First-principles data

1. PdSe [P42/m]: r2SCAN meta-GGA ΔEf -0.4 eV/atom
2. Sc6Ru5Co [Immm], (001) surface, 20.0 Å film: HISS computed E_gap 0.0 eV